r2SCAN with HSE06 band edges predicts that N_O in LaTa3O9 (lanthanum tantalum oxide) (space group Pnma) (Wyckoff position 8d at (0.03, 0.03, 0.16)) has an emission width at 300 K (electron capture at charge 0) of 0.68 eV.
r2SCAN+rVV10 with HSE06 band edges gives Sn_In in Ag2InAlSe4 (silver indium aluminum selenide) (space group I-4) an emission width at 300 K (hole capture at charge 0) of 0.31 eV.